DFT results

formula & symmetry & system & functional & negative of the reaction energy for O$_2$ uptake [eV per molecule] & first-step O$_2$ uptake by mass [%] \\
\hline
CaNd2Pd2 & C2/m & species: O2 & DFT (r2SCAN) & 12.85 & 3.0 \\
Nb$_5$AlSn$_3$ & P6$_3$/mcm, no. 193 & species: O2 & DFT (r2SCAN) & 10.19 & 0.8 \\